## β-Si3N4(0001) with 6.0 NH2 and 6.0 NH per nm², then modified (NH2 replaced by F: 0.7 per nm²), recoil ejection of SiF from the surface, kick along the outward normal to the group SiF as a whole, which has 3 Si-N bonds to the surface and whose Si lies 2.32 Å below the highest atom, 1.50 nm² cell at 0 K, one trajectory after a recoil of 21.81 eV
r2SCAN molecular dynamics results
E_kin,⊥(SiF) at t = 5.73 fs: 19.32 eV
E_kin,⊥(SiF) at t = 11.62 fs: 14.94 eV
E_kin,⊥(SiF) at t = 18.99 fs: 10.32 eV
E_kin,⊥(SiF) at t = 27.11 fs: 7.41 eV
E_kin,⊥(SiF) at t = 37.54 fs: 5.25 eV
E_kin,⊥(SiF) at t = 47.81 fs: 3.89 eV